Simulation summary

formula; system; theory; remark; shortest bond length W-W [Å]; longest bond length W-W [Å]; bond length W-C (to the adsorbate) [Å]; bond length W-Zn (to the adsorbate) [Å]
pristine W(110); "surface W atom (bonded to 10 W, and to C and Zn of the adsorbate; 0.2 Å above the adsorbate-free surface's top heavy atom) beside intact adsorbed ZnEt2, adsorbed at a surface density of 0.88 × 10¹⁴ per cm²"; r2SCAN+rVV10; at best metastable, as a reacted form is lower; 2.75; 3.24; 2.34; 2.61